Task: estimate the PBEsol on r2SCAN+rVV10 geometries result for a shorted capacitor of wurtzite Al0.67Sc0.33N (0001) between Ti-ended TiN(111) electrodes (8 cation planes thick, ordered alloy with zigzag chains of the rarer cation, rock-salt TiN strained to fit the film, single domain, with Ga in place of all the outermost cations at its top interface, polarized toward the top interface) (remark: not checked against measurements; the electrode is strained by up to 5.6%; an interface reacted).
Answer: shift of the top interface's electron barrier from the stoichiometric interface's -1.09 eV

Q: What does LDA on r2SCAN+rVV10 geometries give for a ferroelectric o-phase (Pca21) HfO2 (111) layer between two grounded Ru (0001) contacts (6 cation planes thick, hcp Ru strained to fit the film, abrupt single-domain model, polarization counted from cubic fluorite, with 1/2 O removed and 1/2 N added for each outermost cation at its top interface, polarized toward the top interface) (remark: not checked against measurements)?
A: The shift of the top interface's electron barrier from the stoichiometric interface's is -0.35 eV.

Task: estimate the RPBE on r2SCAN+rVV10 geometries result for a ferroelectric o-phase (Pca21) ZrO2 (111) layer between two grounded Ru (0001) contacts (6 cation planes thick, hcp Ru strained to fit the film, abrupt single-domain model, polarization counted from cubic fluorite, with 1/2 O removed and 1/2 F added for each outermost cation at its top interface, polarized away from the top interface) (remark: not checked against measurements).
Answer: shift of the top interface's electron barrier from the stoichiometric interface's -0.21 eV

Q: What does RPBE on r2SCAN+rVV10 geometries give for a tetragonal BaTiO3(001) thin film (space group P4mm) with platinum (001) top and bottom electrodes shorted together (film of 17 cation planes ending in BaO, fcc Pt taking the film's in-plane lattice, abrupt single-domain model, one complete Sr layer replacing the outermost cations at the top interface, top interface at the head of P) (remark: not checked against measurements)?
A: The shift of the top interface's electron barrier from the stoichiometric interface's is -0.44 eV.

Q: What does LDA on r2SCAN+rVV10 geometries give for a shorted capacitor of polar (Pca21) Hf0.5Zr0.5O2 (001) between W(110) electrodes (8 cation planes thick, ordered alloy, bcc W strained to fit the film, abrupt single-domain model, polarization counted from cubic fluorite, with 1/6 O added for each outermost cation at its top interface, polarized toward the top interface) (remark: not checked against measurements)?
A: The shift of the top interface's electron barrier from the stoichiometric interface's is -0.03 eV.

Task: estimate the PBEsol on r2SCAN+rVV10 geometries result for a shorted Hf0.5Zr0.5O2-based FeCAP (Pca21 phase, (001) orientation) with CoSi2(001) electrodes terminated by silicon (8 cation planes thick, ordered alloy, fluorite-type CoSi2 strained to fit the film, abrupt single-domain model, polarization counted from cubic fluorite, with 1/2 O removed for each outermost cation at its top interface, polarized away from the top interface) (remark: not checked against measurements; the electrode is strained by up to 5.1%).
Answer: shift of the top interface's electron barrier from the stoichiometric interface's 0.20 eV

Q: What does LDA on r2SCAN+rVV10 geometries give for a zero-bias junction of FE Hf0.5Zr0.5O2(001) (Pca2_1) with Ta-terminated TaN(111) on both sides (8 cation planes thick, ordered alloy, rock-salt TaN strained to fit the film, abrupt single-domain model, polarization counted from cubic fluorite, with 1/2 O added and 1/2 H added for each outermost cation at its top interface, polarized away from the top interface) (remark: not checked against measurements; an electrode reconstructed; a band edge may be pinned at the Fermi level; an electrode reconstructed in the reference capacitor)?
A: The shift of the top interface's electron barrier from the stoichiometric interface's is -0.61 eV.

Q: What does PBEsol on r2SCAN+rVV10 geometries give for a short-circuited Mo(110)/wurtzite Al0.67Sc0.33N(0001)/Mo(110) capacitor (8 cation planes thick, ordered alloy with zigzag chains of the rarer cation, bcc Mo strained to fit the film, single domain, with Mg in place of all the outermost cations at its top interface, polarized away from the top interface) (remark: not checked against measurements)?
A: The shift of the top interface's electron barrier from the stoichiometric interface's is 0.50 eV.

Task: estimate the r2SCAN+rVV10 result for a shorted capacitor of polar (Pca21) Hf0.5Zr0.5O2 (111) between Ir(111) electrodes (6 cation planes thick, ordered alloy, fcc Ir strained to fit the film, abrupt single-domain model, polarization counted from cubic fluorite, with 1/2 O removed for each outermost cation at its top interface, polarized toward the top interface) (remark: not checked against measurements).
Answer: shift of the top interface's electron barrier from the stoichiometric interface's -0.32 eV